Crystal & Case & Method & Remark & Result \\
\hline
amorphous SiO2 with 4.1 OH per nm² & reaction O-H* + Ru(EtCp)2 → O-Ru(EtCp)* + EtCpH (Ru(EtCp)2 = bis(ethylcyclopentadienyl)ruthenium) at a full inhibitor layer of (dimethylamino)dimethyl(octyl)silane (bound by SiMe2(nOct)(NMe2) + H* → SiC10H23* + C2H7N; 2.8 per nm²), 1.45 nm² cell, gas at 10 Pa & transition-state theory on r²SCAN+rVV10 & not checked against measurements; from a constrained structure, not a true saddle; one patch of a glass that a learned potential made; the slab has a lower form; with estimated vibrations & log10 A (s⁻¹), reaction from the adsorbed state, 250 °C 11.1; log10[k(250 °C)/s⁻¹] for the adsorbed precursor state reacting -63.1 \\
amorphous HfO2 with 6.7 OH per nm² & reaction Hf(NMe2)4 → HfC8H24N4(H)* (in which the surface's O-H bond parts, with what it took from the surface in brackets; Hf(NMe2)4 = tetrakis(dimethylamido)hafnium) at a full inhibitor layer of 1,2-ethanedithiol (bound by ethanedithiol + OH* → C2H5S2* + H2O; 3.3 per nm²), less one molecule per cell,, 1.19 nm² cell & HSE06-D3(BJ)//r²SCAN+rVV10 & not checked against measurements; one patch of a glass that a learned potential made & reaction energy from the separated reactants to the adsorbed products -1.86 eV \\
bare W(110) & reaction [C3H5O]* + Hf(NMe2)4 → NMe2* + [C3H5O]Hf(NMe2)3 (Hf(NMe2)4 = tetrakis(dimethylamido)hafnium) at a full inhibitor layer of acetone (bound by acetone → C3H5O* + ½ H2; 4.7 per nm²), 1.48 nm² cell, gas at 10 Pa & transition-state theory on optB88-vdW//r²SCAN+rVV10 & not checked against measurements; with estimated vibrations & base-10 logarithm of the per-site net rate in s⁻¹ at 150 °C, assuming no competing reactions -18.2; base-10 logarithm of the per-site net rate in s⁻¹ at 250 °C, assuming no competing reactions -16.0; base-10 logarithm of the per-site net rate in s⁻¹ at 350 °C, assuming no competing reactions -14.5 \\
TiN(111) with θ(O) = 1 at the next N sites and θ(H) = 1/3 on top of the O & bis(acetylacetonato)dicarbonylruthenium adsorbed, 1.62 nm² of surface per supercell & optB88-vdW//r²SCAN+rVV10 & not checked against measurements & molecular ΔE_ads (negative for binding) -1.23 eV \\
OH-terminated a-MoO₃ (4.1 OH/nm²) as a model for molybdenum native oxide & reaction [C4H9O3P]H* + Ru(EtCp)2 → [C4H9O3P]Ru(EtCp)* + EtCpH (Ru(EtCp)2 = bis(ethylcyclopentadienyl)ruthenium) at a full inhibitor layer of butylphosphonic acid (bound by BuPO3H2 + OH* → PC4H10O3* + H2O; 3.4 per nm²), less one molecule per cell,, 1.46 nm² of surface per supercell & r²SCAN+rVV10 & not checked against measurements; may be too low, as electrons probably enter the slab's coarsely sampled conduction band; one patch of a glass that a learned potential made; the reference layer relaxed to a lower form & reaction energy from the separated reactants to the adsorbed products 0.04 eV; ΔE, separated reactants → separated products 1.80 eV \\
bare Cu(111) & isopropoxodimethylaluminium adsorbed on a full inhibitor layer of acetylacetone (enol) (bound by Hacac → C5H7O2* + ½ H2; 2.7 per nm²), 1.48 nm² cell, gas at 10 Pa & transition-state theory on optB88-vdW//r²SCAN+rVV10 & not checked against measurements; the inhibitors move aside, over an unknown barrier; with estimated vibrations & log10 of the equilibrium fractional coverage by the intact molecule at 250 °C, ignoring reactions -1.1 \\
Ru(0001) slab carrying a complete H adlayer in the fcc hollows & reaction MoF6 → MoF5* + F*, 1.01 nm² surface unit cell, gas-phase pressure of 10 Pa & transition-state theory on r²SCAN+rVV10 & this method missed its lab check on sticking probabilities; a structure isn't fully relaxed; another reaction may be faster; the product can fall back, so it assumes a further step that takes 1 s; the saddle may be that of another motion & base-10 logarithm of the per-site net rate in s⁻¹ at 150 °C, assuming no competing reactions -20.5; base-10 logarithm of the per-site net rate in s⁻¹ at 250 °C, assuming no competing reactions -18.5; base-10 logarithm of the per-site net rate in s⁻¹ at 350 °C, assuming no competing reactions -17.2; base-10 logarithm of the per-site net rate in s⁻¹ at 450 °C, assuming no competing reactions -16.2 \\
pristine Co(0001) & dimethylbis(methylcyclopentadienyl)hafnium adsorbed, 1.47 nm² of surface per supercell & optB88-vdW//r²SCAN+rVV10 & not checked against measurements & molecular ΔE_ads (negative for binding) -1.03 eV \\